Simulation summary

| Crystal | Case | Theory | Remark | Result |
|---|---|---|---|---|
| free pair of neutral rhodium and iridium atoms | ΔE = E_pair − ΣE_atom, lowest electronic state identified | scalar-relativistic Hartree-Fock | not checked against measurements | interaction energy (0.9 Å apart) 412.0 eV; interaction energy (1 Å apart) 247.6 eV |
| free pair of neutral zirconium and tantalum atoms | ΔE = E_pair − ΣE_atom, lowest electronic state identified | scalar-relativistic CCSD(T) | not checked against measurements; lacks spin-orbit coupling, which matters here; less sure, as one determinant describes the pair poorly | interaction energy (2 Å apart) -2.437 eV |
| free pair of neutral scandium and yttrium atoms | ΔE = E_pair − ΣE_atom, lowest electronic state identified | scalar-relativistic CCSD(T) | not checked against measurements | interaction energy (0.9 Å apart) 202.8 eV; interaction energy (1 Å apart) 131.9 eV; interaction energy (1.1 Å apart) 86.87 eV; interaction energy (1.2 Å apart) 57.66 eV; interaction energy (1.3 Å apart) 38.67 eV; interaction energy (1.4 Å apart) 25.95 eV |
| an isolated pair of neutral Be and Si atoms | lowest electronic state found, relative to the separate atoms | scalar-relativistic MP2 | not checked against measurements; less sure, as one determinant describes the pair poorly | interaction energy (2 Å apart) -0.809 eV |
| free pair of neutral boron and antimony atoms | ΔE = E_pair − ΣE_atom, lowest electronic state identified | scalar-relativistic Hartree-Fock | not checked against measurements | interaction energy (0.9 Å apart) 77.28 eV; interaction energy (1 Å apart) 51.00 eV; interaction energy (1.1 Å apart) 34.14 eV; interaction energy (1.2 Å apart) 22.81 eV; interaction energy (1.3 Å apart) 14.98 eV; interaction energy (1.4 Å apart) 9.586 eV |
| free pair of neutral potassium and krypton atoms | ΔE = E_pair − ΣE_atom, lowest electronic state identified | scalar-relativistic Hartree-Fock | not checked against measurements | interaction energy (0.25 Å apart) 7560.0 eV; interaction energy (0.3 Å apart) 4937.0 eV; interaction energy (0.35 Å apart) 3420.6 eV; interaction energy (0.4 Å apart) 2472.3 eV; interaction energy (0.45 Å apart) 1771.6 eV; interaction energy (0.5 Å apart) 1285.5 eV |
| free pair of neutral neon and rhenium atoms | ΔE = E_pair − ΣE_atom, lowest electronic state identified | scalar-relativistic PBE0 | not checked against measurements; lacks spin-orbit coupling, which matters here | interaction energy (1.5 Å apart) 9.850 eV; interaction energy (1.6 Å apart) 7.037 eV; interaction energy (1.8 Å apart) 3.351 eV; interaction energy (2 Å apart) 1.730 eV; interaction energy (2.2 Å apart) 0.953 eV; interaction energy (2.4 Å apart) 0.541 eV |
| an isolated pair of neutral Al and Ga atoms | lowest electronic state found, relative to the separate atoms | scalar-relativistic MP2 | not checked against measurements | interaction energy (1.1 Å apart) 41.64 eV; interaction energy (1.2 Å apart) 28.18 eV; interaction energy (1.3 Å apart) 19.26 eV; interaction energy (1.4 Å apart) 13.13 eV; interaction energy (1.5 Å apart) 8.800 eV; interaction energy (1.6 Å apart) 5.473 eV |
| an isolated pair of neutral V and Ga atoms | lowest electronic state found, relative to the separate atoms | scalar-relativistic ωB97M-V | not checked against measurements | interaction energy (0.25 Å apart) 7732.3 eV; interaction energy (0.3 Å apart) 5008.2 eV; interaction energy (0.35 Å apart) 3430.9 eV; interaction energy (0.4 Å apart) 2445.0 eV; interaction energy (0.45 Å apart) 1701.2 eV; interaction energy (0.5 Å apart) 1200.7 eV |
| free pair of neutral oxygen and ruthenium atoms | ΔE = E_pair − ΣE_atom, lowest electronic state identified | scalar-relativistic r2SCAN | not checked against measurements | interaction energy (0.45 Å apart) 956.2 eV; interaction energy (0.5 Å apart) 708.5 eV; interaction energy (0.6 Å apart) 386.5 eV; interaction energy (0.7 Å apart) 207.6 eV; interaction energy (0.8 Å apart) 112.5 eV; interaction energy (0.9 Å apart) 61.29 eV |
| free pair of neutral palladium and tin atoms | ΔE = E_pair − ΣE_atom, lowest electronic state identified | scalar-relativistic PBE0 | not checked against measurements | interaction energy (0.35 Å apart) 8807.6 eV; interaction energy (0.4 Å apart) 6072.8 eV; interaction energy (0.45 Å apart) 4385.1 eV; interaction energy (0.5 Å apart) 3264.4 eV; interaction energy (0.6 Å apart) 1860.8 eV; interaction energy (0.7 Å apart) 1064.8 eV |
| Sc + Sc system (two neutral atoms in free space) | ΔE = E_pair − ΣE_atom, lowest electronic state identified | scalar-relativistic MP2 | not checked against measurements | interaction energy (0.25 Å apart) 5383.6 eV; interaction energy (0.3 Å apart) 3536.3 eV; interaction energy (0.35 Å apart) 2410.8 eV; interaction energy (0.4 Å apart) 1689.3 eV; interaction energy (0.45 Å apart) 1219.0 eV; interaction energy (0.5 Å apart) 907.1 eV |
| free pair of neutral neon and vanadium atoms | ΔE = E_pair − ΣE_atom, lowest electronic state identified | scalar-relativistic MP2 | not checked against measurements | interaction energy (0.125 Å apart) 11304.2 eV; interaction energy (0.15 Å apart) 8220.4 eV; interaction energy (0.2 Å apart) 4706.7 eV; interaction energy (0.25 Å apart) 2930.9 eV; interaction energy (0.3 Å apart) 1962.3 eV; interaction energy (0.35 Å apart) 1388.8 eV |
| free pair of neutral krypton and cadmium atoms | ΔE = E_pair − ΣE_atom, lowest electronic state identified | scalar-relativistic Hartree-Fock | not checked against measurements | interaction energy (0.7 Å apart) 870.6 eV; interaction energy (0.8 Å apart) 536.4 eV; interaction energy (0.9 Å apart) 329.7 eV; interaction energy (1 Å apart) 206.7 eV; interaction energy (1.1 Å apart) 133.8 eV; interaction energy (1.2 Å apart) 89.24 eV |
| an isolated pair of neutral Cu and Cd atoms | lowest electronic state found, relative to the separate atoms | scalar-relativistic MP2 | not checked against measurements | interaction energy (1.4 Å apart) 25.38 eV; interaction energy (1.5 Å apart) 15.94 eV; interaction energy (1.6 Å apart) 9.875 eV; interaction energy (1.8 Å apart) 3.454 eV; interaction energy (2 Å apart) 0.830 eV; interaction energy (2.2 Å apart) -0.155 eV |
| an isolated pair of neutral F and Mo atoms | lowest electronic state found, relative to the separate atoms | scalar-relativistic r2SCAN | not checked against measurements | interaction energy (0.2 Å apart) 7220.1 eV; interaction energy (0.25 Å apart) 4512.5 eV; interaction energy (0.3 Å apart) 2942.1 eV; interaction energy (0.35 Å apart) 1999.6 eV; interaction energy (0.4 Å apart) 1413.3 eV; interaction energy (0.45 Å apart) 1031.6 eV |